Calculated properties

Q: What does HSE give for a phosphorus dopant on a selenium site (PSe) (6-fold site) in Ca₆ZrSe₈ [I4/mmm] (substituted fraction x = 1/16)?
A: The computed widest gap near the Fermi level is 2.196 eV and the computed gap between filled and empty levels is 0.000 eV.

Q: What does DD-RSH-CAM give for the neutral zinc vacancy (VZn) (3-fold site) in LaZn₃N₃ [P6₃/mmc] (42-atom supercell) (remark: doubtful)?
A: The computed widest gap near the Fermi level is 0.642 eV.

Task: estimate the GW (G0W0 from r2SCAN) result for a neutral O vacancy (site 2 of 3) in Ga2O3 [R3m] (35-atom cell).
Answer: computed widest gap near the Fermi level 3.759 eV and computed gap between filled and empty levels 3.759 eV
Measurements on undoped Ga2O3 (β) find a band gap of 4.6 eV (bulk sample, REELS).

Q: What does PBEsol+D3 give for neutral phosphorus on the aluminum site (PAl) in InGaAlP₃ [Cc] (36-atom supercell)?
A: The computed widest gap near the Fermi level is 0.621 eV and the computed gap between filled and empty levels is 0.321 eV.

Q: What does HSE give for the neutral phosphorus vacancy (VP) (site 1 of 2) in Ga₅AlP₂As₄ [Pmm2] (24-atom supercell)?
A: The computed widest gap near the Fermi level is 0.447 eV and the computed gap between filled and empty levels is 0.000 eV.

Task: estimate the GW (G0W0 from r2SCAN) result for spinel CdRh₂O₄.
Answer: computed widest gap near the Fermi level 1.853 eV and computed gap between filled and empty levels 1.853 eV

Q: What does HSE give for Cu₃VS₂Te₂ [Cmm2]?
A: The computed widest gap near the Fermi level is 1.277 eV and the computed gap between filled and empty levels is 1.277 eV.

Q: What does HSE give for MgCd₅S₂Te₄ [Cm]?
A: The computed widest gap near the Fermi level is 1.255 eV and the computed gap between filled and empty levels is 1.255 eV.

Q: What does DD-RSH-CAM give for In3Al2AsSb4 [Imm2]?
A: The computed widest gap near the Fermi level is 0.733 eV and the computed gap between filled and empty levels is 0.733 eV.

Task: estimate the HSE06+D3(BJ) result for a gallium dopant on a silicon site (GaSi) in silicon monotelluride (SiTe) [Cmc2₁] (substituted fraction x = 1/24).
Answer: computed widest gap near the Fermi level 0.902 eV and computed gap between filled and empty levels 0.000 eV
Measurements on undoped SiTe (amorphous) find an optical gap of 1.24 eV (mobility edge to mobility edge transition, pump-probe reflectivity).

Task: estimate the HSE result for Bi substituting for S (site 2 of 3) in Hg2Zn4S3Se3 [P1] (1 in 6).
Answer: computed widest gap near the Fermi level 0.406 eV and computed gap between filled and empty levels 0.000 eV

Q: What does B1WC give for InSbS [C2/m]?
A: The computed widest gap near the Fermi level is 1.679 eV and the computed gap between filled and empty levels is 1.679 eV.

Q: What does r²SCAN give for a zinc dopant on a cadmium site (ZnCd) (site 3 of 3) in PbCdS₂ [P1] (substituted fraction x = 1/6)?
A: The computed widest gap near the Fermi level is 1.212 eV and the computed gap between filled and empty levels is 1.212 eV.

Q: What does HSE give for a phosphorus dopant on an oxygen site (PO) in wurtzite beryllium oxide (x_P = 4.17%)?
A: The computed widest gap near the Fermi level is 4.987 eV, the computed gap between filled and empty levels is 1.129 eV, the net spin moment of the cell is 1 μB and the largest spin moment on one atom is 0.341 μB.
When undoped BeO (P63mc) is measured, the band gap is 10.6 eV.

Task: estimate the HSE12 result for the neutral chromium vacancy (VCr) in potassium chromite (KCrO₂) [P6₃/mmc] (32-atom supercell) (remark: not the ground state; doubtful).
Answer: computed widest gap near the Fermi level 0.927 eV

Task: estimate the HSE06+D3(BJ) result for a chlorine dopant on a bromine site (ClBr) (site 2 of 4) in AlBr₄ [P-1] (x_Cl = 2.5%).
Answer: computed widest gap near the Fermi level 3.491 eV and computed gap between filled and empty levels 3.491 eV